Calculated properties

| crystal | case | method | remark | shortest distance from the molecule's Cl to an inhibitor's H [angstrom] | vertical position of the precursor's Mo atom relative to the topmost non-hydrogen atom of the unperturbed layer, positive above [angstrom] | Bader net charge of the adsorbate [e] |
|---|---|---|---|---|---|---|
| bare molybdenum(110) | MoCl5 adsorbed on a full inhibitor layer of phenylphosphonic acid (bound by PhPO3H2 → PC6H6O3* + ½ H2; 2.0 per nm²), 1.54 nm² surface unit cell | r2SCAN+rVV10 | the adsorbed precursor is ionized, so this holds only at about one per cell | 2.10 | 1.3 | -0.90 |
| bare (100) face of TiN | MoCl5 adsorbed on a full inhibitor layer of 1-octanethiol (bound by OctSH → C8H17S* + ½ H2; 5.6 per nm²), 1.78 nm² surface unit cell | r2SCAN+rVV10 | - | 2.83 | 2.9 | -0.38 |